orthorhombic NbZrCN (space group Pmma) by DFT-HSE06 → density of states within about 0.2 eV of the Fermi level 0.160 states/eV per atom
NaCuC2 (space group P4/mmm), -0.5% uniaxial strain along [100] by mBEEF → energy relative to the unstrained cell 0.166 meV/atom, uniaxial stress, positive in tension -0.495 GPa